Simulation summary

Th2C7 [P-3m1] | r²SCAN | heat of formation: -0.05 eV per atom